Calculated properties

## strontium lanthanum selenide Sr3LaSe4 [Cmmm, no. 65]
MACE-MPA-0 (machine-learned potential) results
K0: 46 GPa

## MgMoN2 [R-3m], on the lattice of MgTiN2
SevenNet-0 (machine-learned potential) results
K0: 290 GPa

## GaAl4BP6 [P3m1, no. 156], fixed GaAl4BAs6 cell
PET-OMAD-S (machine-learned potential) results
K0: 50 GPa

## Ti3Se2Te4 [P-3m1, no. 164]
r²SCAN+D3(BJ) results
K0: 34 GPa